{"compound": "α-cristobalite SiO2(101) with 4.9 single silanols per nm²", "system": "etch step (*O)SiF3 + PF5(g) → *OPF4 + SiF4(g) (PF5 breaking the last Si-O back bond; once the site has reacted with 2 HF), 1.63 nm² cell", "method": "transition-state theory on r2SCAN+rVV10", "remark": "this method missed its lab check on barriers", "base-10 logarithm of the reaction rate in s⁻¹ per unoccupied site, starting from the gaseous reactant at 1 Torr and 25 °C": -23.7, "base-10 logarithm of the reaction rate in s⁻¹ per unoccupied site, starting from the gaseous reactant at 1 Torr and 250 °C": -14.5, "base-10 logarithm of the reaction rate in s⁻¹ per unoccupied site, starting from the gaseous reactant at 1 Torr and 600 °C": -9.3, "log10 of the rate constant in s⁻¹ for reaction from the adsorbed state at 25 °C": -18.2, "log10 of the rate constant in s⁻¹ for reaction from the adsorbed state at 250 °C": -6.7, "log10 of the rate constant in s⁻¹ for reaction from the adsorbed state at 600 °C": -0.6}
{"compound": "Si(100)-(2×1), with one H on each dimer atom", "system": "etch step H2O2(g) → OH (on the site's neighbour Si) + OH (on the site's own Si), with the surface's Si-Si parted (the first reaction of H2O2 near the Si-O back bond of (*O)2(*SiH)SiH; O inserted in two of its back bonds), 1.18 nm² cell", "method": "transition-state theory on r2SCAN+rVV10", "remark": "this method missed its lab check on barriers; another bond may react more easily", "base-10 logarithm of the reaction rate in s⁻¹ per unoccupied site, starting from the gaseous reactant at 1 Torr and 25 °C": -0.4, "base-10 logarithm of the reaction rate in s⁻¹ per unoccupied site, starting from the gaseous reactant at 1 Torr and 250 °C": 0.8, "base-10 logarithm of the reaction rate in s⁻¹ per unoccupied site, starting from the gaseous reactant at 1 Torr and 600 °C": 1.6, "log10 of the rate constant in s⁻¹ for reaction from the adsorbed state at 25 °C": 5.2, "log10 of the rate constant in s⁻¹ for reaction from the adsorbed state at 250 °C": 8.3, "log10 of the rate constant in s⁻¹ for reaction from the adsorbed state at 600 °C": 10.0}
{"compound": "clean Ge(001)-2×1, strained by +1.5% in its plane", "system": "reaction Si2H6(g) → Si2H5* + H* (dissociative adsorption) at the two atoms of one dimer (bare Ge and bare Ge), 2.64 nm² cell", "method": "transition-state theory on r2SCAN+rVV10", "remark": "this method missed its lab check on barriers", "log₁₀ of the rate of crossing the barrier from the gas, per free site, in s⁻¹, at p = 1 Torr and T = 300 °C": 2.0, "log₁₀ of the rate of crossing the barrier from the gas, per free site, in s⁻¹, at p = 1 Torr and T = 400 °C": 2.0, "log₁₀ of the rate of crossing the barrier from the gas, per free site, in s⁻¹, at p = 1 Torr and T = 500 °C": 1.9, "log10 of the rate constant in s⁻¹ from the adsorbed state at 300 °C": 8.4, "log10 of the rate constant in s⁻¹ from the adsorbed state at 400 °C": 8.9, "log10 of the rate constant in s⁻¹ from the adsorbed state at 500 °C": 9.4}
{"compound": "clean Si(001)-2×1, with its top two layers of Ge", "system": "reaction Ge2H6(g) → GeH3* + GeH3* (dissociative adsorption; the two halves go to facing atoms of two dimer rows) at whichever two nearby dimer atoms give the lowest path (bare Ge and bare Ge), 2.36 nm² cell", "method": "transition-state theory on r2SCAN+rVV10", "remark": "this method missed its lab check on barriers", "log₁₀ of the rate of crossing the barrier from the gas, per free site, in s⁻¹, at p = 1 Torr and T = 400 °C": 0.6, "log₁₀ of the rate of crossing the barrier from the gas, per free site, in s⁻¹, at p = 1 Torr and T = 600 °C": 0.9, "log₁₀ of the rate of crossing the barrier from the gas, per free site, in s⁻¹, at p = 1 Torr and T = 800 °C": 1.1, "log₁₀ of the rate of crossing the barrier from the gas, per free site, in s⁻¹, at p = 1 Torr and T = 1000 °C": 1.2, "log10 of the rate constant in s⁻¹ from the adsorbed state at 400 °C": 7.3, "log10 of the rate constant in s⁻¹ from the adsorbed state at 600 °C": 8.4}
{"compound": "Cl-covered Si(001)-2×1, with one C atom just under the site", "system": "reaction GeH4(g) + Cl* → H* + GeH3Cl(g) (exchange with a surface group; the two bonds swap partners) at a surface Si atom, 2.36 nm² cell", "method": "transition-state theory on rev-vdW-DF2//r2SCAN+rVV10", "remark": "not checked against measurements", "log₁₀ of the rate of crossing the barrier from the gas, per free site, in s⁻¹, at p = 1 Torr and T = 400 °C": -7.7, "log₁₀ of the rate of crossing the barrier from the gas, per free site, in s⁻¹, at p = 1 Torr and T = 600 °C": -5.3, "log₁₀ of the rate of crossing the barrier from the gas, per free site, in s⁻¹, at p = 1 Torr and T = 800 °C": -3.7, "log₁₀ of the rate of crossing the barrier from the gas, per free site, in s⁻¹, at p = 1 Torr and T = 1000 °C": -2.6}
{"compound": "β-Si3N4(0001) surface with 6.0 NH2/nm² and 6.0 NH/nm²", "system": "reaction N-HfCl3* + NH3 → N-HfCl2(NH2)* + HCl (co-reactant's ligand exchange; following N-H* + HfCl4 → N-HfCl3* + HCl; the grafted Hf is bonded to one N and three NH2 of the surface), A = 1.50 nm² per surface cell", "method": "transition-state theory on ωB97M-V//r2SCAN+rVV10", "remark": "r2SCAN+rVV10 missed its lab check on barriers; the products lie above the transition state", "log₁₀ of the rate of crossing the barrier from the gas, per free site, in s⁻¹, at p = 1 Torr and T = 100 °C": -10.5, "log₁₀ of the rate of crossing the barrier from the gas, per free site, in s⁻¹, at p = 1 Torr and T = 200 °C": -7.9, "log₁₀ of the rate of crossing the barrier from the gas, per free site, in s⁻¹, at p = 1 Torr and T = 300 °C": -6.2, "log₁₀ of the rate of crossing the barrier from the gas, per free site, in s⁻¹, at p = 1 Torr and T = 400 °C": -4.9, "log10 of the rate constant in s⁻¹ from the adsorbed state at 100 °C": -6.9, "log10 of the rate constant in s⁻¹ from the adsorbed state at 200 °C": -3.0}